Computed values

[HSEsol] GeSi6C in R3m, +2.4% uniaxial strain along [1-100]: total energy per atom referenced to zero strain = 5.337 meV per atom, uniaxial stress (+ tensile, − compressive) = 4.017 GPa